Q: What does r²SCAN+rVV10 give for Cs2PbI4 (C2/m)?
A: The density-of-states mass of conduction electrons is 1.5 m_e, the effective density of states at the conduction band edge at 300 K is 4.6e+19 cm^-3, the energy offset of the second conduction band from the first is 0.85 eV, the mh* is 1.4 m_e, the density of states effective mass of holes is 4.3 m_e and the Nv at 300 K is 2.3e+20 cm^-3.

Task: estimate the r²SCAN result for SnMgP2O7 (P-1).
Answer: density-of-states mass of conduction electrons 4.0 m_e, effective density of states at the conduction band edge at 300 K 2e+20 cm^-3, energy offset of the second conduction band from the first 0.51 eV, mh* 6.2 m_e, density of states effective mass of holes 7.4 m_e and Nv at 300 K 5.1e+20 cm^-3

Q: What does r²SCAN+rVV10 give for HoNaRb2Cl6 (I4/m)?
A: The density-of-states mass of conduction electrons is 4.4 m_e, the effective density of states at the conduction band edge at 300 K is 2.3e+20 cm^-3, the energy offset of the second conduction band from the first is 0.00 eV, the mh* is 3.4 m_e, the density of states effective mass of holes is 9.6 m_e and the Nv at 300 K is 7.4e+20 cm^-3.

Q: What does r²SCAN+U give for Mn4Ca4O11 (P2_1)?
A: The density-of-states mass of conduction electrons is 1.4 m_e, the effective density of states at the conduction band edge at 300 K is 4.1e+19 cm^-3, the energy separation to the next conduction band of the same spin is 0.06 eV, the mh* is 16 m_e, the density of states effective mass of holes is 13 m_e and the Nv at 300 K is 1.2e+21 cm^-3.

Q: What does r²SCAN+rVV10 give for strontium phosphide (Ia-3)?
A: The density-of-states mass of conduction electrons is 0.28 m_e, the effective density of states at the conduction band edge at 300 K is 3.7e+18 cm^-3, the energy offset of the second conduction band from the first is 0.36 eV, the mh* is 16 m_e, the density of states effective mass of holes is 16 m_e and the Nv at 300 K is 1.5e+21 cm^-3.

Task: estimate the r²SCAN+rVV10 result for C11H10O2 (P-1).
Answer: density-of-states mass of conduction electrons 11 m_e, effective density of states at the conduction band edge at 300 K 8.6e+20 cm^-3, energy offset of the second conduction band from the first 0.00 eV, mh* 2.9 m_e, density of states effective mass of holes 3.9 m_e and Nv at 300 K 1.9e+20 cm^-3

Q: What does r²SCAN give for Ag10Si4O13 (P-1)?
A: The density-of-states mass of conduction electrons is 0.52 m_e, the effective density of states at the conduction band edge at 300 K is 9.4e+18 cm^-3, the energy offset of the second conduction band from the first is 1.32 eV, the mh* is 7.1 m_e, the density of states effective mass of holes is 8.3 m_e and the Nv at 300 K is 6e+20 cm^-3.

Task: estimate the r²SCAN result for CaSnN2 (R-3m).
Answer: density-of-states mass of conduction electrons 0.20 m_e, effective density of states at the conduction band edge at 300 K 2.3e+18 cm^-3, energy offset of the second conduction band from the first 2.24 eV, mh* 0.79 m_e, density of states effective mass of holes 2.9 m_e and Nv at 300 K 1.2e+20 cm^-3

Q: What does r²SCAN+U give for Ni5GeO10B2 (Pmc2_1)?
A: The density-of-states mass of conduction electrons is 0.42 m_e, the effective density of states at the conduction band edge at 300 K is 6.8e+18 cm^-3, the energy separation to the next conduction band of the same spin is 0.68 eV, the energy distance to the bottom of the conduction band of opposite spin is 0.04 eV, the mh* is 3.2 m_e and the density of states effective mass of holes is 5.5 m_e.

Task: estimate the r²SCAN result for Ga2MnPoO8 (Cmmm).
Answer: density-of-states mass of conduction electrons 0.35 m_e, effective density of states at the conduction band edge at 300 K 5.3e+18 cm^-3, energy separation to the next conduction band of the same spin 1.52 eV, mh* 3.5 m_e, density of states effective mass of holes 3.9 m_e and Nv at 300 K 1.9e+20 cm^-3

Task: estimate the r²SCAN+rVV10 result for AlCuI2Cl2 (C2).
Answer: density-of-states mass of conduction electrons 0.40 m_e, effective density of states at the conduction band edge at 300 K 6.2e+18 cm^-3, energy offset of the second conduction band from the first 0.63 eV, mh* 3.0 m_e, density of states effective mass of holes 8.4 m_e and Nv at 300 K 6.1e+20 cm^-3

Q: What does r²SCAN+rVV10 give for C16H14Ag2CuN6 (C2/c)?
A: The density-of-states mass of conduction electrons is 11 m_e, the effective density of states at the conduction band edge at 300 K is 8.8e+20 cm^-3, the energy separation to the next conduction band of the same spin is 0.00 eV, the energy distance to the bottom of the conduction band of opposite spin is 1.63 eV, the mh* is 1.1 m_e and the density of states effective mass of holes is 3.7 m_e.

Task: estimate the r²SCAN result for MnMgAc2S5 (Cmc2_1).
Answer: density-of-states mass of conduction electrons 0.56 m_e, effective density of states at the conduction band edge at 300 K 1.1e+19 cm^-3, energy separation to the next conduction band of the same spin 0.70 eV, mh* 6.1 m_e, density of states effective mass of holes 4.2 m_e and Nv at 300 K 2.1e+20 cm^-3

Task: estimate the r²SCAN+rVV10 result for C14H18Cl2HgN2 (P-4b2).
Answer: density-of-states mass of conduction electrons 1.6 m_e, effective density of states at the conduction band edge at 300 K 5.1e+19 cm^-3, energy offset of the second conduction band from the first 0.06 eV, mh* 4.5 m_e, density of states effective mass of holes 3.6 m_e and Nv at 300 K 1.7e+20 cm^-3

Task: estimate the r²SCAN result for ThCaSi2O7 (C2).
Answer: density-of-states mass of conduction electrons 0.64 m_e, effective density of states at the conduction band edge at 300 K 1.3e+19 cm^-3, energy offset of the second conduction band from the first 0.75 eV, mh* 4.4 m_e, density of states effective mass of holes 5.4 m_e and Nv at 300 K 3.1e+20 cm^-3

Task: estimate the r²SCAN result for olivine lithium zinc bromide.
Answer: density-of-states mass of conduction electrons 0.45 m_e, effective density of states at the conduction band edge at 300 K 7.5e+18 cm^-3, energy offset of the second conduction band from the first 0.45 eV, mh* 2.7 m_e, density of states effective mass of holes 4.1 m_e and Nv at 300 K 2.1e+20 cm^-3